DFT results

TlCaMnCl6 (P-3) by r2SCAN+U+rVV10 shifted to the HSE06 gap → refractive index at long wavelengths 2.01, electronic permittivity 4.04, refractive index at 589 nm 1.48, birefringence at long wavelengths 0.032, birefringence at 589 nm 0.264, onset of direct absorption at 1 per μm 1.70 eV
monoclinic Cu3OF5 (#7) by r2SCAN shifted to the HSE06 gap → refractive index at long wavelengths 2.34, electronic permittivity 5.45, refractive index at 589 nm 3.24, birefringence at long wavelengths 0.133, birefringence at 589 nm 0.300, onset of direct absorption at 1 per μm 2.15 eV
tetragonal CdAgCs2F6 (#139) by r2SCAN shifted to the HSE06 gap → refractive index at long wavelengths 1.70, electronic permittivity 2.90, refractive index at 589 nm 1.81, birefringence at long wavelengths 0.160, birefringence at 589 nm 0.253, onset of direct absorption at 1 per μm 2.57 eV
rhombohedral Ga2LiRbCl8 (#148) by r2SCAN+rVV10 shifted to the HSE06 gap → refractive index at long wavelengths 1.71, electronic permittivity 2.94, refractive index at 589 nm 1.74, birefringence at long wavelengths 0.014, birefringence at 589 nm 0.016, Abbe number 45
trigonal Cu2SrGeS4 (#154) by r2SCAN shifted to the HSE06 gap → refractive index at long wavelengths 2.52, electronic permittivity 6.35, refractive index at 589 nm 2.74, birefringence at long wavelengths 0.010, birefringence at 589 nm 0.031, onset of direct absorption at 1 per μm 2.49 eV
YIrF7 (P21/c) by r2SCAN shifted to the HSE06 gap → refractive index at long wavelengths 1.64, electronic permittivity 2.68, refractive index at 589 nm 1.79, birefringence at long wavelengths 0.069, birefringence at 589 nm 0.295, onset of direct absorption at 1 per μm 2.26 eV
orthorhombic ZnGeO3 (#38) by r2SCAN shifted to the HSE06 gap → refractive index at long wavelengths 1.71, electronic permittivity 2.91, refractive index at 589 nm 1.73, birefringence at long wavelengths 0.074, birefringence at 589 nm 0.079, Abbe number 38
orthorhombic RhAgF4 (#65) by r2SCAN shifted to the HSE06 gap → refractive index at long wavelengths 1.86, electronic permittivity 3.46, refractive index at 589 nm 1.96, birefringence at long wavelengths 0.168, birefringence at 589 nm 0.200, Abbe number 9.7
monoclinic Ho3PrS6 (#11) by r2SCAN shifted to the HSE06 gap → refractive index at long wavelengths 2.50, electronic permittivity 6.23, refractive index at 589 nm 2.67, birefringence at long wavelengths 0.025, birefringence at 589 nm 0.036, onset of direct absorption at 1 per μm 2.46 eV
triclinic C8H14O4 (#1) by r2SCAN+rVV10 shifted to the HSE06 gap → refractive index at long wavelengths 1.57, electronic permittivity 2.47, refractive index at 589 nm 1.58, birefringence at long wavelengths 0.067, birefringence at 589 nm 0.070, Abbe number 73
FeZrSbO6 (P312) by r2SCAN+U shifted to the HSE06 gap → refractive index at long wavelengths 2.08, electronic permittivity 4.33, refractive index at 589 nm 2.14, birefringence at long wavelengths 0.053, birefringence at 589 nm 0.054, Abbe number 24
orthorhombic CeBr2Cl (#63) by r2SCAN+rVV10 shifted to the HSE06 gap → refractive index at long wavelengths 1.84, electronic permittivity 3.40, refractive index at 589 nm 1.87, birefringence at long wavelengths 0.086, birefringence at 589 nm 0.091, Abbe number 48
triclinic C2H4N8O6 (#2) by r2SCAN+rVV10 shifted to the HSE06 gap → refractive index at long wavelengths 1.73, electronic permittivity 2.99, refractive index at 589 nm 1.77, birefringence at long wavelengths 0.169, birefringence at 589 nm 0.184, Abbe number 27
Pb3TeO4I2 (Amm2) by r2SCAN shifted to the HSE06 gap → refractive index at long wavelengths 2.44, electronic permittivity 5.97, refractive index at 589 nm 2.60, birefringence at long wavelengths 0.133, birefringence at 589 nm 0.164, Abbe number 12
kaolinite (Al2Si2O9H4) by r2SCAN+rVV10 shifted to the HSE06 gap → refractive index at long wavelengths 1.55, electronic permittivity 2.40, refractive index at 589 nm 1.56, birefringence at long wavelengths 0.036, birefringence at 589 nm 0.036, Abbe number 91; vs measured: refractive index = 1.56 (kaolinite, at 589 nm), size of the birefringence = 0.006 (kaolin, at 589 nm)
orthorhombic Sr3B2N4 (#71) by r2SCAN shifted to the HSE06 gap → refractive index at long wavelengths 1.99, electronic permittivity 3.96, refractive index at 589 nm 2.05, birefringence at long wavelengths 0.261, birefringence at 589 nm 0.309, onset of direct absorption at 1 per μm 3.09 eV